{"formula": "TiTe3", "sg": "P21/m", "xc": "BEEF-vdW", "calculated bandgap [eV]": 0.00}
{"formula": "stannite Cu2HgGeTe4", "sg": "I-42m, tetragonal", "xc": "HSE06", "calculated minimum direct band gap [eV]": 0.379}
{"formula": "Zr5S2Se6Te2", "sg": "P3m1", "xc": "HSE06", "remark": "doubtful: it includes the strain energy of another functional's geometry", "heat of formation [eV atom⁻¹]": -1.47}
{"formula": "CaTlSbBr2F4", "sg": "C2, monoclinic", "xc": "r2SCAN", "average distance from the F site to its 2 nearest neighbors [Å]": 2.222}